Computed values

massicot (PbO), Re-on-Pb substitution (Re_Pb), 1 in every 16 substituted by r²SCAN+rVV10 → net spin magnetization integrated over the cell 1 Bohr magnetons, largest local spin magnetic moment μ_spin 0.067 Bohr magnetons
monoclinic BaTiV2O8 (C2/m), P-on-O substitution (P_O) (site 1 of 3), 1 in every 32 substituted by r²SCAN+rVV10 → net spin magnetization integrated over the cell 1 Bohr magnetons, largest local spin magnetic moment μ_spin 0.184 Bohr magnetons
MnPd5S (P4/mmm), V substituting for Mn, 1 in 4 by DFT-HSE06 → net spin magnetization integrated over the cell 17.18 Bohr magnetons, largest local spin magnetic moment μ_spin 4.434 Bohr magnetons
trigonal K3Nb2BiO9 (P-3m1), N-on-O substitution (N_O) (next to 2 Nb), 1 in every 18 substituted by DFT-PBEsol → net spin magnetization integrated over the cell 1 Bohr magnetons, largest local spin magnetic moment μ_spin 0.478 Bohr magnetons